[revPBE] ordered Cd2PbS2.5Te0.5 (space group #156): hole mass (harmonic mean over directions) = 1.266 m_e
[DFT-LDA] GeC5 (space group #156), +2.4% (0001) biaxial strain, out-of-plane dimension fixed: hole mass (harmonic mean over directions) = 0.450 m_e, energy relative to the unstrained cell = 19.90 meV/atom, mean in-plane stress, positive in tension = 17.03 GPa
[r2SCAN meta-GGA] ordered Zr0.5Ti0.5O2 (space group #47), +1% axial strain in the [001] direction: hole mass (harmonic mean over directions) = 2.334 m_e, energy relative to the unstrained cell = 1.259 meV/atom, uniaxial stress, positive in tension = 3.777 GPa
[DFT (PBEsol)] LaTaO4 (space group Pmn21) (remark: doubtful): hole mass (harmonic mean over directions) = 1.395 m_e